Computed values

Within MACE-MPA-0 (machine-learned potential), monoclinic Pb4SnTe5 in C2/m, no. 12 (+0.5% biaxial strain in the (100) plane) is found to have an E_strain of 0.325 meV/atom and a ⟨σ_∥⟩ (tension positive) of 0.297 GPa.

trigonal LiBSe2 in P3m1, no. 156 (+3% biaxial strain in the (0001) plane, other dimensions held) was studied in MACE-MPA-0 (machine-learned potential), where its E_strain equals 9.817 meV/atom and its ⟨σ_∥⟩ (tension positive) equals 2.678 GPa.

Within DFT (PBE), beta-GaAlO3 in C2/m (+1.2% biaxial strain in the (010) plane) is found to have an E_strain of 3.253 meV/atom and a ⟨σ_∥⟩ (tension positive) of 4.108 GPa.

Within SCAN, NaCl-type NaH (-0.5% biaxial strain in the (001) plane) is found to have an E_strain of 0.198 meV/atom and a ⟨σ_∥⟩ (tension positive) of -0.294 GPa.

orthorhombic MgZn2HgSe4 in Pmm2, no. 25 (+1% biaxial strain in the (001) plane) was studied in r2SCAN meta-GGA, where its E_strain equals 0.852 meV/atom and its ⟨σ_∥⟩ (tension positive) equals 0.585 GPa.

CoCrGe2 in P21 (-3% uniaxial strain along [001], other dimensions held) was studied in PET-OMat-S (machine-learned potential), where its E_strain equals 9.262 meV/atom and its uniaxial stress σ (positive in tension) equals -7.936 GPa.

Within PET-OMat-S+D3(BJ) (machine-learned potential), monoclinic ordered WSe0.25S1.75 in Cm, no. 8 (-1% biaxial strain in the (100) plane) is found to have an E_strain of 3.054 meV/atom and a ⟨σ_∥⟩ (tension positive) of -2.757 GPa.

Within PET-MAD-S 1.6 (machine-learned potential), orthorhombic ordered Ge0.3Si0.7 in Imm2, no. 44 (-0.8% biaxial strain in the (001) plane) is found to have an E_strain of 1.193 meV/atom and a ⟨σ_∥⟩ (tension positive) of -1.152 GPa.

trigonal Na3BrI2 in P-3m1, no. 164 (+1% biaxial strain in the (0001) plane) was studied in DFT (PBEsol), where its E_strain equals 0.533 meV/atom and its ⟨σ_∥⟩ (tension positive) equals 0.285 GPa.

hexagonal MoN in P6_3/mmc, no. 194 (-2% biaxial strain in the (0001) plane) was studied in MACE-MPA-0 (machine-learned potential), where its E_strain equals 21.76 meV/atom and its ⟨σ_∥⟩ (tension positive) equals -18.40 GPa.

Within PET-OMAD-S (machine-learned potential), tetragonal BaSnO2 in P4mm, no. 99 (-1.5% biaxial strain in the (001) plane) is found to have an E_strain of 3.153 meV/atom and a ⟨σ_∥⟩ (tension positive) of -2.271 GPa.

Within DFT (PBE), R8 Ge in R-3, no. 148 (+1.6% biaxial strain in the (0001) plane) is found to have an E_strain of 4.229 meV/atom and a ⟨σ_∥⟩ (tension positive) of 1.921 GPa.